DFT results

DFT-r2SCAN gives PbSnSeS (space group C2) (remark: doubtful: the cell and its end members may not have kept one structure) a ΔE<sub>mix</sub> vs. Pmm2 PbSnS<sub>2</sub> and Pmm2 PbSnSe<sub>2</sub> of 3.339 meV per atom.